We ran r2SCAN+rVV10 on Si(100) (Fd-3m)/MgSiAs2(001) (I-42d), fit 3 and found that its W_sep is 2.02 J/m2, its minimum distance across the interface is 2.37 Å and its dipole at the interface is 0.38 eV. We ran r2SCAN+rVV10 on Ga2O3(0001) (R-3c)/Co(0001) (P6_3/mmc) (remark: this method missed its lab check) and found that its film's through-thickness static dielectric constant κ is 17.8.